Zr10Ge7 [P-31m]
functional: PBEsol
N(E) within ~0.4 eV of E_F: 0.572 states/eV per atom